Computed values

Calculations on the Cu-Au compound Cu5Au7 (C2/m) with r²SCAN yield a magnetization M of 0.0 μB/atom. Calculations on a neutral N monovacancy in zirconium nitride Zr15N16 (P-1) (μ_N at the N-rich limit) with r²SCAN yield a defect formation energy of 3.6 eV.